Relaxed structures from a DFT study of antisite disorder in Sc2Al (P63/mmc); long-range order parameter 0.76, where 1 is ordered and 0 random

They can include metastable forms, forms that only their symmetry keeps from distorting, and reference structures, such as a clean host or a free molecule. Many lattices were held, and may come from another functional. Learned potentials proposed many of the starting structures, and made any amorphous part.

A periodic cell (68 Al and 136 Sc atoms), relaxed in PBEsol with the lattice free:
204
Lattice="9.6897 0.0103 -12.1741 7.3092 12.5655 6.1097 9.7613 -8.3951 12.238" pbc="T T T"
Sc 12.157 3.992 -9.235
Sc 9.943 0.047 -9.111
Al 12.064 1.335 -7.554
Sc 9.665 2.757 -7.62
Sc 14.592 5.576 -7.562
Al 12.163 -1.354 -7.431
Sc 14.41 0.07 -6.175
Sc 9.716 -0.041 -6.094
Sc 12.087 4.132 -6.081
Sc 14.544 8.372 -6.06
Sc 16.875 12.434 -6.009
Al 12.224 6.876 -4.976
Sc 14.667 -2.8 -4.764
Al 16.952 6.902 -4.75
Sc 7.27 1.36 -4.586
Al 9.674 2.828 -4.569
Al 14.541 2.821 -4.618
Al 12.16 -1.405 -4.496
Sc 12.113 1.387 -4.464
Al 7.233 -1.458 -4.432
Sc 9.734 5.726 -4.418
Sc 16.775 9.678 -4.248
Sc 14.538 5.602 -4.14
Sc 12.076 -4.159 -3.013
Sc 14.564 -0.058 -3.022
Sc 9.65 -0.036 -2.954
Sc 12.004 4.086 -3.002
Sc 17.113 4.103 -3.018
Al 14.372 8.368 -3.012
Sc 17.114 -4.231 -2.941
Sc 4.976 -0.106 -2.933
Sc 7.287 4.096 -2.946
Sc 11.827 7.073 -2.13
Al 17.006 1.315 -1.756
Sc 16.858 7.096 -1.827
Sc 14.685 11.117 -1.827
Al 14.627 -2.841 -1.735
Al 9.764 2.676 -1.73
Al 9.772 -2.729 -1.592
Sc 14.596 2.861 -1.648
Al 19.399 5.656 -1.561
Al 7.405 1.427 -1.498
Al 12.143 1.425 -1.48
Al 9.731 5.322 -1.474
Sc 12.184 -1.386 -1.442
Al 12.23 9.777 -1.415
Al 17.197 9.906 -1.411
Sc 14.561 -5.621 -1.241
Sc 4.852 2.77 -1.231
Al 14.299 5.696 -1.235
Sc 19.361 2.816 -1.114
Sc 7.281 -1.385 -1.002
Sc 16.982 -1.413 -0.914
Al 9.846 8.348 -0.096
Sc 14.385 0.114 0.032
Sc 9.875 0.236 -0.007
Sc 11.998 4.015 -0.04
Sc 7.558 4.069 -0.017
Sc 16.81 4.493 0.015
Sc 19.29 8.426 0.024
Sc 14.718 8.485 -0.029
Sc 17.034 -4.4 0.111
Sc 12.213 -4.074 0.077
Sc 19.616 -0.016 0.112
Al 5.077 0.1 0.121
Sc 12.39 12.365 0.056
Al 12.234 6.931 0.589
Sc 2.532 1.497 0.885
Sc 16.993 1.418 1.19
Sc 9.609 -2.716 1.255
Al 7.466 1.314 1.287
Sc 4.862 5.435 1.252
Sc 19.49 -2.877 1.436
Sc 14.685 -2.776 1.407
Sc 19.4 5.54 1.444
Sc 9.827 5.807 1.502
Sc 12.103 9.596 1.48
Al 12.147 -1.469 1.647
Al 2.243 -1.426 1.584
Al 9.711 2.862 1.633
Sc 14.564 2.873 1.594
Al 7.229 6.913 1.619
Sc 17.009 9.839 1.616
Al 19.407 -5.702 1.663
Sc 12.157 1.368 1.666
Sc 21.901 1.386 1.652
Al 5.147 2.647 1.72
Sc 14.491 5.764 1.675
Al 16.999 7.063 1.663
Sc 16.982 -7.09 1.792
Al 14.592 -5.603 1.753
Al 19.396 2.717 1.846
Sc 21.895 6.953 1.775
Al 9.819 11.254 1.797
Al 17.108 -1.349 1.923
Sc 7.162 -1.283 2.464
Sc 4.435 0.055 2.934
Sc 9.848 0.182 3.045
Sc 7.411 4.227 2.98
Sc 12.237 -4.22 3.11
Sc 17.007 -4.175 3.138
Sc 14.631 -0.053 3.08
Sc 19.465 -0.046 3.14
Sc 12.097 4.147 3.118
Sc 17.004 4.343 3.119
Sc 9.695 8.476 3.096
Sc 21.79 4.161 3.163
Al 12.181 7.039 3.19
Sc 14.713 8.488 3.244
Al 4.84 -2.567 4.312
Sc 9.586 -2.646 4.277
Sc 7.258 1.26 4.296
Sc 21.857 -1.499 4.461
Sc 17.033 1.4 4.454
Al 19.404 5.678 4.463
Sc 7.433 6.903 4.533
Al 12.201 9.486 4.455
Sc 7.282 9.787 4.525
Al 14.624 -2.862 4.562
Al 19.449 -2.848 4.636
Sc 12.234 -1.374 4.628
Sc 24.173 2.681 4.571
Sc 4.792 2.765 4.61
Sc 24.363 5.507 4.625
Al 14.372 5.731 4.594
Al 10.042 5.791 4.605
Al 17.024 -7.05 4.709
Al 12.205 1.437 4.662
Sc 9.754 2.934 4.71
Sc 14.599 2.881 4.695
Sc 17.039 -1.452 4.822
Al 21.795 1.276 4.77
Sc 19.469 2.846 4.797
Sc 9.961 11.268 4.813
Sc 14.585 -5.672 4.875
Sc 9.77 -5.535 5.011
Sc 16.934 7.023 5.064
Sc 7.252 -1.615 5.619
Sc 12.255 -4.015 6.139
Sc 9.902 0.054 6.136
Sc 12.199 7.051 6.13
Al 7.328 -4.455 6.234
Sc 17.149 -4.203 6.225
Sc 14.589 0.036 6.166
Sc 19.502 -0.042 6.186
Sc 12.224 3.982 6.202
Sc 17.003 4.032 6.224
Sc 7.283 4.22 6.177
Sc 9.456 8.487 6.158
Sc 21.924 4.047 6.254
Al 14.621 8.483 6.292
Sc 12.224 -7.008 7.2
Sc 12.177 9.835 7.32
Sc 9.672 -2.869 7.489
Sc 7.249 1.273 7.478
Al 24.215 2.738 7.465
Sc 19.403 5.637 7.456
Sc 14.626 -2.868 7.64
Sc 14.589 5.71 7.554
Sc 9.83 5.766 7.626
Al 12.184 -1.456 7.727
Sc 17.04 1.346 7.75
Al 14.656 2.846 7.717
Al 16.991 -1.446 7.761
Sc 12.275 1.35 7.774
Sc 9.753 2.795 7.822
Al 19.433 2.838 7.825
Sc 21.809 1.279 7.907
Al 9.845 -5.694 7.987
Al 14.589 -5.677 7.952
Al 17.057 7.113 8.113
Al 7.356 -1.416 8.413
Sc 12.186 -4.176 9.203
Sc 9.789 -0.049 9.247
Al 19.276 0.172 9.199
Sc 12.193 4.297 9.217
Sc 17.019 4.294 9.231
Sc 14.508 8.313 9.237
Sc 9.854 8.581 9.192
Sc 14.613 -0.079 9.251
Sc 21.752 4.242 9.272
Al 12.242 -6.995 10.124
Al 19.41 5.567 10.455
Al 14.742 -2.778 10.598
Al 9.713 -2.748 10.571
Al 16.975 1.44 10.642
Al 12.126 1.387 10.737
Sc 14.555 2.79 10.69
Al 14.616 5.591 10.671
Sc 12.233 -1.456 10.776
Sc 17.267 -1.366 10.826
Sc 9.931 -5.571 10.932
Sc 19.495 2.699 10.936
Sc 12.182 7.099 10.907
Al 12.218 -4.057 12.163
Sc 14.619 0.056 12.228
Sc 16.933 4.063 12.2
Sc 12.256 4.142 12.294
Sc 17.256 1.298 13.496
Al 12.247 -1.446 13.737
Sc 14.695 5.528 13.672
Al 14.739 2.693 13.808
Sc 14.657 -0.104 15.243
Sc 17.163 4.14 15.292

A periodic cell (68 Al and 136 Sc atoms), relaxed in PBEsol with the lattice free:
204
Lattice="-7.3061 4.2215 12.2251 -7.2842 12.578 -6.0699 -12.1314 -12.5925 -6.1104" pbc="T T T"
Sc -17.047 1.395 -10.439
Sc -16.929 -4.129 -9.176
Sc -19.417 -0.162 -9.134
Sc -19.333 2.81 -8.094
Sc -12.049 6.982 -7.765
Al -14.644 -2.822 -7.673
Al -21.754 1.419 -7.657
Sc -14.524 2.736 -7.677
Al -14.546 5.627 -7.569
Sc -14.502 -5.724 -7.492
Al -16.992 1.45 -7.527
Al -12.032 1.372 -7.365
Sc -17.098 -1.335 -7.334
Sc -16.929 -4.218 -6.177
Al -19.43 0.245 -6.151
Al -14.49 -8.421 -6.102
Sc -12.101 -4.234 -6.062
Sc -14.537 0.111 -6.066
Sc -12.198 4.232 -6.118
Sc -16.887 4.267 -6.121
Sc -9.742 8.249 -6.063
Sc -9.631 2.671 -5.067
Al -12.193 -9.766 -5.024
Sc -19.447 -2.685 -5
Sc -19.481 3.015 -4.945
Al -16.865 7.025 -4.791
Al -9.578 -5.738 -4.73
Sc -14.604 -2.761 -4.671
Sc -21.826 1.343 -4.698
Sc -7.252 9.8 -4.737
Al -14.565 -5.567 -4.561
Sc -12.13 -1.344 -4.581
Sc -17.108 1.354 -4.636
Al -14.633 2.804 -4.61
Al -12.11 7.007 -4.641
Sc -9.69 -2.901 -4.49
Sc -14.524 5.633 -4.46
Al -7.301 6.987 -4.528
Sc -12.117 9.789 -4.495
Al -17.014 -1.436 -4.36
Sc -12.173 1.514 -4.405
Sc -12.126 -7.033 -4.32
Sc -9.744 5.509 -4.325
Al -9.693 11.161 -4.27
Sc -7.242 1.352 -4.212
Sc -19.252 5.76 -4.232
Sc -9.366 -8.347 -3.203
Sc -14.698 -8.407 -3.11
Sc -7.306 -4.266 -3.082
Sc -16.971 -4.169 -3.084
Sc -12.222 -4.055 -3.075
Sc -9.774 -0.097 -3.061
Sc -19.491 -0.006 -3.132
Sc -14.627 0.056 -2.993
Sc -16.819 4.069 -3.013
Sc -21.847 4.175 -3.036
Sc -7.104 4.251 -3.038
Sc -14.523 8.421 -3.023
Sc -9.663 8.443 -3.007
Sc -12.327 4.201 -2.899
Sc -19.383 2.816 -1.773
Sc -9.708 2.768 -1.81
Sc -17.041 6.982 -1.829
Al -7.234 9.681 -1.789
Sc -9.798 -5.631 -1.693
Sc -14.462 -5.546 -1.684
Al -14.601 -2.731 -1.66
Sc -7.255 -1.385 -1.655
Sc -24.357 2.844 -1.698
Sc -19.403 -2.831 -1.608
Al -21.871 1.454 -1.59
Al -14.528 2.757 -1.64
Al -4.879 5.654 -1.641
Sc -12.185 6.998 -1.587
Sc -17.014 -6.925 -1.521
Al -9.692 -2.809 -1.478
Sc -21.865 -1.349 -1.474
Al -16.904 1.491 -1.452
Sc -7.324 6.956 -1.473
Al -12.056 9.806 -1.514
Sc -12.153 -1.381 -1.393
Sc -17.01 -1.299 -1.426
Sc -4.74 2.811 -1.354
Al -4.809 -2.776 -1.33
Al -12.193 1.442 -1.316
Al -7.243 1.425 -1.327
Al -2.15 1.553 -1.349
Al -9.774 5.544 -1.296
Al -19.592 5.693 -1.223
Sc -9.596 11.185 -1.226
Al -12.194 -7.114 -1.11
Sc -2.387 -1.306 -1.092
Sc -14.658 5.505 -0.901
Sc -14.753 -8.393 -0.043
Sc -17.116 -4.248 0.001
Sc -12.052 -4.225 0.021
Sc -7.246 -4.213 -0.049
Sc -4.994 -0.005 0.036
Sc -19.521 0.141 0.048
Sc -9.714 0.055 0.025
Sc -14.577 0.176 0.026
Sc -21.868 4.065 0.016
Sc -17.218 4.105 0.017
Sc -7.437 4.154 0.016
Sc -9.82 8.185 0.046
Sc -12.241 12.628 0.036
Sc -19.158 8.421 0.062
Sc -14.674 8.506 0.075
Sc -12.148 4.116 0.169
Sc -21.811 7.053 1.027
Al -19.675 -5.736 1.2
Al -14.721 2.904 1.207
Al -16.841 6.823 1.2
Sc -14.59 -5.668 1.339
Sc -14.579 -2.734 1.311
Al -9.721 2.743 1.256
Sc -4.818 5.563 1.255
Al -12.29 6.994 1.318
Al -7.29 -1.434 1.439
Sc -9.75 -2.809 1.54
Al -17.111 -1.422 1.514
Al -12.142 -1.319 1.524
Sc -2.41 1.409 1.537
Al -19.505 2.845 1.484
Al -7.292 7.021 1.516
Sc -12.133 9.798 1.47
Al -21.844 -1.255 1.585
Sc -7.308 1.37 1.628
Al -21.847 1.478 1.578
Al -4.898 2.741 1.582
Al -24.205 2.779 1.58
Al -14.565 11.199 1.572
Sc -19.501 -2.842 1.75
Sc -17.068 1.365 1.713
Al -19.4 5.643 1.729
Al -9.764 11.185 1.709
Sc -17.182 -7.019 1.901
Sc -17.036 9.806 1.916
Sc -9.804 5.551 1.978
Sc -12.217 1.482 2.076
Sc -14.426 5.473 2.316
Sc -19.622 0.108 3.024
Sc -21.836 4.162 3.017
Sc -17.198 4.156 3.01
Sc -7.089 4.171 3.016
Sc -19.668 8.366 2.989
Sc -9.735 8.591 3.043
Sc -16.802 -4.094 3.096
Sc -12.354 -4.047 3.143
Sc -14.719 -0.265 3.103
Sc -9.632 -0.168 3.052
Sc -4.742 -0.01 3.061
Sc -14.435 8.555 3.094
Sc -12.103 12.546 3.068
Al -11.986 4.117 3.356
Al -19.155 -5.72 3.982
Sc -17.079 7.085 4.027
Al -14.573 -5.66 4.205
Sc -9.629 2.709 4.174
Sc -14.522 2.801 4.243
Sc -12.143 6.916 4.311
Sc -12.113 -1.242 4.449
Sc -7.552 6.88 4.385
Sc -17.237 -1.383 4.487
Sc -7.206 -1.431 4.507
Sc -4.834 2.709 4.531
Al -14.623 14.039 4.548
Al -9.686 -2.78 4.614
Al -7.235 1.33 4.572
Sc -19.491 2.775 4.588
Al -12.159 9.811 4.578
Sc -14.589 11.266 4.634
Al -17.036 1.417 4.678
Al -19.518 -3.117 4.793
Al -16.816 -6.901 4.85
Sc -14.608 -2.872 4.946
Al -16.96 9.717 4.931
Al -14.834 5.75 5.083
Sc -12.014 1.557 5.522
Sc -9.84 5.323 5.48
Sc -19.237 -8.207 5.995
Sc -17.174 -4.233 6.062
Sc -9.569 -0.188 6.101
Sc -14.737 0.079 6.115
Sc -16.925 4.042 6.082
Sc -7.138 4.104 6.069
Sc -14.475 8.426 6.138
Sc -12.497 4.389 6.165
Sc -9.781 8.442 6.15
Sc -12.011 12.729 6.162
Al -9.88 2.856 7.288
Al -12.142 -1.156 7.437
Al -14.484 2.718 7.46
Al -12.07 6.999 7.536
Sc -7.336 1.426 7.612
Al -4.867 2.767 7.557
Sc -12.109 9.889 7.631
Al -14.42 -2.652 7.853
Al -9.837 5.744 8.215
Al -12.286 1.461 8.303
Sc -9.75 0.337 9.126
Sc -7.674 4.098 9.086
Sc -11.956 4.193 9.204
Sc -9.761 8.398 9.27

A periodic cell (68 Al and 136 Sc atoms), relaxed in PBEsol with the lattice free:
204
Lattice="-9.7376 -0.0634 12.1579 -7.2157 12.5274 -6.0744 -14.6943 -8.5186 -6.1035" pbc="T T T"
Sc -19.54 5.397 -10.837
Al -19.639 2.581 -10.56
Sc -17.35 3.991 -9.168
Sc -21.887 3.952 -9.067
Sc -19.642 -0.019 -9.039
Sc -14.419 8.344 -8.984
Al -11.997 9.748 -7.785
Al -17.106 1.319 -7.691
Al -19.409 5.483 -7.729
Sc -16.824 6.837 -7.631
Sc -17.09 -1.494 -7.458
Al -22.066 1.333 -7.511
Al -14.458 5.147 -7.54
Sc -19.561 2.673 -7.176
Sc -12.18 6.998 -7.029
Sc -14.623 -0.159 -6.165
Sc -16.972 4.103 -6.207
Sc -22.105 4.044 -6.054
Al -12.031 4.21 -6.115
Sc -17.216 -4.274 -6.017
Al -14.724 8.481 -6.032
Sc -9.432 8.593 -6.009
Sc -7.33 12.287 -5.987
Sc -19.473 -0.158 -5.892
Sc -14.499 2.822 -5.172
Sc -9.53 5.589 -5.178
Al -17.007 1.447 -4.92
Sc -14.351 5.834 -4.872
Al -24.345 2.52 -4.764
Sc -19.412 5.368 -4.807
Sc -12.152 9.557 -4.848
Sc -14.648 -2.948 -4.655
Al -12.206 -1.547 -4.709
Al -16.989 6.841 -4.559
Sc -17.094 -7.102 -4.549
Al -14.682 -5.735 -4.464
Al -22.196 -1.8 -4.498
Sc -21.847 1.063 -4.507
Sc -12.032 1.271 -4.488
Al -9.676 11.101 -4.526
Sc -9.743 -2.933 -4.419
Sc -24.441 5.35 -4.418
Al -7.314 7.163 -4.315
Al -7.295 9.812 -4.331
Sc -19.566 -2.856 -4.239
Sc -17.096 -1.309 -4.194
Al -19.393 2.536 -4.172
Al -9.668 2.774 -4.203
Al -11.845 6.86 -3.915
Sc -24.484 -0.202 -3.246
Sc -12.108 4.029 -3.16
Sc -16.932 4.056 -3.224
Sc -12.247 -4.384 -3.085
Sc -14.534 -0.067 -3.143
Sc -26.965 3.898 -3.144
Sc -7.337 4.209 -3.107
Sc -19.385 8.208 -3.078
Sc -17.018 -4.33 -2.956
Sc -9.635 -0.046 -2.978
Sc -21.776 3.972 -2.958
Sc -14.41 8.382 -3.028
Sc -9.622 8.487 -2.979
Al -19.421 -0.018 -2.811
Al -9.838 5.543 -2.204
Al -14.42 2.64 -2.076
Al -19.437 5.448 -1.955
Al -16.888 1.303 -1.889
Al -7.284 1.415 -1.855
Sc -24.55 2.533 -1.904
Sc -14.44 5.454 -1.85
Al -14.706 -2.829 -1.68
Sc -21.785 -1.599 -1.7
Sc -12.198 -1.53 -1.663
Al -26.906 1.09 -1.731
Al -11.927 9.821 -1.667
Sc -19.543 -5.764 -1.62
Sc -4.87 5.661 -1.552
Sc -16.997 6.796 -1.564
Al -16.916 9.667 -1.557
Al -9.646 11.286 -1.621
Al -17.08 -7.111 -1.488
Sc -14.635 -5.687 -1.469
Al -9.712 -2.855 -1.474
Sc -21.952 1.277 -1.45
Al -12.136 1.281 -1.52
Al -2.419 1.403 -1.513
Sc -4.863 2.739 -1.462
Sc -24.218 5.31 -1.398
Al -19.385 -3.004 -1.319
Sc -7.263 -1.394 -1.278
Sc -9.72 2.797 -1.273
Sc -7.502 6.987 -1.237
Sc -17.103 -1.412 -1.078
Sc -19.291 2.692 -1.09
Sc -21.759 6.796 -0.98
Sc -12.046 7.038 -0.984
Sc -16.521 3.941 -0.227
Sc -19.392 -8.49 -0.135
Sc -21.952 -4.296 -0.084
Sc -24.336 -0.173 -0.125
Sc -14.498 0.154 -0.129
Sc -12.488 3.85 -0.102
Sc -26.773 3.992 -0.063
Al -9.638 8.643 -0.079
Sc -12.158 -4.264 -0.011
Sc -9.95 -0.146 -0.018
Sc -4.641 -0.033 0.003
Sc -7.094 4.226 0.011
Sc -14.814 8.205 0.027
Sc -19.195 8.412 -0.013
Sc -17.129 -4.499 0.077
Sc -19.726 -0.182 0.151
Sc -21.941 3.881 0.191
Sc -9.889 5.564 0.754
Al -24.438 2.57 0.857
Sc -19.283 5.363 0.887
Sc -7.325 1.345 1.147
Sc -24.515 -2.996 1.345
Sc -14.697 -2.838 1.322
Al -22.066 -1.625 1.284
Sc -26.867 1.165 1.346
Sc -12.178 9.605 1.306
Al -19.632 -5.744 1.419
Al -12.21 -1.527 1.428
Sc -17.121 1.306 1.368
Sc -9.726 -2.856 1.528
Al -4.872 2.781 1.512
Sc -14.555 5.496 1.473
Sc -16.989 9.694 1.51
Sc -19.554 -2.93 1.616
Al -14.615 2.631 1.585
Al -14.581 11.026 1.625
Al -7.279 -1.417 1.681
Sc -12.146 1.265 1.69
Al -9.764 2.808 1.677
Al -17.037 6.844 1.737
Sc -14.649 -5.75 1.8
Al -27.063 -1.647 1.763
Al -17.129 -1.508 1.808
Sc -24.289 5.315 1.775
Sc -22.067 1.196 1.851
Al -19.576 2.734 2.021
Al -12.165 6.842 2.003
Al -21.681 6.622 2.056
Sc -7.357 4.007 2.945
Sc -22.091 -4.47 2.958
Sc -24.629 -0.455 2.965
Sc -14.714 -0.147 2.996
Sc -4.86 -0.122 3.002
Sc -9.589 -0.036 3.006
Sc -17.018 4.092 3.046
Sc -12.18 4.101 3.016
Sc -17.018 -4.267 3.134
Sc -19.335 8.195 3.114
Sc -14.696 8.199 3.136
Sc -19.319 -0.088 3.179
Al -22.035 3.949 3.221
Sc -24.438 2.465 3.639
Sc -19.628 5.34 3.931
Sc -9.695 5.592 4.191
Sc -21.954 -1.537 4.285
Al -21.976 -7.166 4.397
Sc -19.547 -5.759 4.415
Al -14.558 -2.98 4.369
Sc -12.163 -1.478 4.408
Al -16.962 1.229 4.376
Al -7.244 1.302 4.351
Al -14.717 5.487 4.45
Al -24.376 -3.03 4.49
Sc -14.605 2.686 4.549
Al -16.976 9.567 4.533
Al -19.484 -2.931 4.618
Sc -14.576 11.065 4.598
Sc -24.416 -5.831 4.718
Sc -7.231 -1.486 4.744
Al -12.169 1.308 4.651
Sc -9.71 2.672 4.65
Sc -16.991 -1.563 4.816
Sc -21.985 1.457 4.794
Al -17.121 6.741 4.939
Sc -12.277 6.874 4.936
Sc -19.334 2.647 5.031
Sc -21.851 -4.284 6.017
Sc -9.871 -0.136 6.045
Al -16.884 3.988 6.001
Sc -19.591 -0.351 6.112
Sc -14.436 -0.132 6.076
Sc -12.153 3.971 6.093
Sc -17.265 -4.417 6.156
Sc -14.851 8.405 6.184
Sc -17.078 1.217 7.332
Sc -14.611 -3.053 7.437
Sc -7.31 1.292 7.374
Sc -14.756 5.546 7.363
Al -19.563 -5.831 7.506
Al -12.231 -1.511 7.526
Sc -14.62 2.7 7.641
Sc -12.118 1.28 7.684
Al -9.714 2.719 7.67
Al -17.03 -1.598 7.801
Sc -14.684 -0.169 9.079
Sc -9.647 -0.014 9.116
Sc -12.121 4.158 9.165
Sc -12.125 -1.444 10.461
